Calculated properties

formula  space group  method  result
SrMgNiGa  R3m  r²SCAN  imaginary dielectric function ε2 (interband only) at 3 eV 4.3; imaginary dielectric function ε2 (interband only) at 5 eV 4.1
Ni₆AsP  #38  r²SCAN  imaginary dielectric function ε2 (interband only) at 0.5 eV 63; imaginary dielectric function ε2 (interband only) at 0.75 eV 40; imaginary dielectric function ε2 (interband only) at 1 eV 31; imaginary dielectric function ε2 (interband only) at 1.25 eV 25; imaginary dielectric function ε2 (interband only) at 1.5 eV 21; imaginary dielectric function ε2 (interband only) at 2 eV 16
Pd₂CuZn₆  #191  r²SCAN  imaginary dielectric function ε2 (interband only) at 0.5 eV 64; imaginary dielectric function ε2 (interband only) at 0.75 eV 35; imaginary dielectric function ε2 (interband only) at 1 eV 14; imaginary dielectric function ε2 (interband only) at 1.25 eV 9.8; imaginary dielectric function ε2 (interband only) at 1.5 eV 9.5; imaginary dielectric function ε2 (interband only) at 2 eV 9.2
Y₂PO  #59  r²SCAN  imaginary dielectric function ε2 (interband only) at 0.5 eV 2.0; imaginary dielectric function ε2 (interband only) at 0.75 eV 1.9; imaginary dielectric function ε2 (interband only) at 1 eV 8.5; imaginary dielectric function ε2 (interband only) at 1.25 eV 13; imaginary dielectric function ε2 (interband only) at 1.5 eV 6.7; imaginary dielectric function ε2 (interband only) at 2 eV 3.0
LaCu9Zn2  I41/amd  r²SCAN  imaginary dielectric function ε2 (interband only) at 0.5 eV 168; imaginary dielectric function ε2 (interband only) at 0.75 eV 83; imaginary dielectric function ε2 (interband only) at 1 eV 49; imaginary dielectric function ε2 (interband only) at 1.25 eV 29; imaginary dielectric function ε2 (interband only) at 1.5 eV 17; imaginary dielectric function ε2 (interband only) at 2 eV 8.4
La₂Cu₆P₃  #189  r²SCAN  imaginary dielectric function ε2 (interband only) at 3 eV 14; imaginary dielectric function ε2 (interband only) at 5 eV 8.2
La3Rh4Ga4  I-43m  r²SCAN  imaginary dielectric function ε2 (interband only) at 3 eV 11; imaginary dielectric function ε2 (interband only) at 5 eV 8.2
La₃Ni₇Al₂  #166  r²SCAN  imaginary dielectric function ε2 (interband only) at 0.5 eV 81; imaginary dielectric function ε2 (interband only) at 0.75 eV 59; imaginary dielectric function ε2 (interband only) at 1 eV 45; imaginary dielectric function ε2 (interband only) at 1.25 eV 38; imaginary dielectric function ε2 (interband only) at 1.5 eV 34; imaginary dielectric function ε2 (interband only) at 2 eV 21
Ca₂LaMg₅  #139  r²SCAN  imaginary dielectric function ε2 (interband only) at 0.5 eV 66; imaginary dielectric function ε2 (interband only) at 0.75 eV 56; imaginary dielectric function ε2 (interband only) at 1 eV 34; imaginary dielectric function ε2 (interband only) at 1.25 eV 25; imaginary dielectric function ε2 (interband only) at 1.5 eV 20; imaginary dielectric function ε2 (interband only) at 2 eV 18
HfPd₇As₂  #139  r²SCAN  imaginary dielectric function ε2 (interband only) at 0.5 eV 31; imaginary dielectric function ε2 (interband only) at 0.75 eV 21; imaginary dielectric function ε2 (interband only) at 1 eV 20; imaginary dielectric function ε2 (interband only) at 1.25 eV 15; imaginary dielectric function ε2 (interband only) at 1.5 eV 22; imaginary dielectric function ε2 (interband only) at 2 eV 27
La2NiCuC  P4/mmm  r²SCAN  imaginary dielectric function ε2 (interband only) at 0.5 eV 33; imaginary dielectric function ε2 (interband only) at 0.75 eV 25; imaginary dielectric function ε2 (interband only) at 1 eV 23; imaginary dielectric function ε2 (interband only) at 1.25 eV 21; imaginary dielectric function ε2 (interband only) at 1.5 eV 20; imaginary dielectric function ε2 (interband only) at 2 eV 14
Zr₃NiIr₂Ga₂Al  #38  r²SCAN  imaginary dielectric function ε2 (interband only) at 3 eV 17; imaginary dielectric function ε2 (interband only) at 5 eV 12
Ba2Zn4Al3Sn  P-4m2  r²SCAN  imaginary dielectric function ε2 (interband only) at 0.5 eV 54; imaginary dielectric function ε2 (interband only) at 0.75 eV 31; imaginary dielectric function ε2 (interband only) at 1 eV 16; imaginary dielectric function ε2 (interband only) at 1.25 eV 13; imaginary dielectric function ε2 (interband only) at 1.5 eV 18; imaginary dielectric function ε2 (interband only) at 2 eV 20
La6AuZn5  Immm  r²SCAN  imaginary dielectric function ε2 (interband only) at 3 eV 7.7; imaginary dielectric function ε2 (interband only) at 5 eV 7.3
V₅Ru₆Pt  #71  r²SCAN  imaginary dielectric function ε2 (interband only) at 0.5 eV 87; imaginary dielectric function ε2 (interband only) at 0.75 eV 60; imaginary dielectric function ε2 (interband only) at 1 eV 54; imaginary dielectric function ε2 (interband only) at 1.25 eV 49; imaginary dielectric function ε2 (interband only) at 1.5 eV 50; imaginary dielectric function ε2 (interband only) at 2 eV 48
Mg₂Pd₂Pt₄B  #139  r²SCAN  imaginary dielectric function ε2 (interband only) at 3 eV 11; imaginary dielectric function ε2 (interband only) at 5 eV 5.8
Sc₃TiP₄  #65  r²SCAN  imaginary dielectric function ε2 (interband only) at 0.5 eV 9.2; imaginary dielectric function ε2 (interband only) at 0.75 eV 11; imaginary dielectric function ε2 (interband only) at 1 eV 11; imaginary dielectric function ε2 (interband only) at 1.25 eV 11; imaginary dielectric function ε2 (interband only) at 1.5 eV 12; imaginary dielectric function ε2 (interband only) at 2 eV 13
LaRhAl₅  #123  r²SCAN  imaginary dielectric function ε2 (interband only) at 3 eV 16; imaginary dielectric function ε2 (interband only) at 5 eV 7.3
PdAgAl₂  #123  r²SCAN  imaginary dielectric function ε2 (interband only) at 0.5 eV 40; imaginary dielectric function ε2 (interband only) at 0.75 eV 8.7; imaginary dielectric function ε2 (interband only) at 1 eV 4.8; imaginary dielectric function ε2 (interband only) at 1.25 eV 5.7; imaginary dielectric function ε2 (interband only) at 1.5 eV 10; imaginary dielectric function ε2 (interband only) at 2 eV 19
NbVCTe₂  #156  r²SCAN+rVV10  imaginary dielectric function ε2 (interband only) at 3 eV 17; imaginary dielectric function ε2 (interband only) at 5 eV 8.5
Cu₃PS₄ (copper(I) tetrathiophosphate)  #215  r²SCAN  imaginary dielectric function ε2 (interband only) at 3 eV 8.6; imaginary dielectric function ε2 (interband only) at 5 eV 4.2
HfMnFe  #74  r²SCAN  imaginary dielectric function ε2 (interband only) at 3 eV 15; imaginary dielectric function ε2 (interband only) at 5 eV 7.8
V₅W₄Rh  #123  r²SCAN  imaginary dielectric function ε2 (interband only) at 3 eV 21; imaginary dielectric function ε2 (interband only) at 5 eV 18
SrMg  #12  r²SCAN  imaginary dielectric function ε2 (interband only) at 3 eV 4.9; imaginary dielectric function ε2 (interband only) at 5 eV 1.8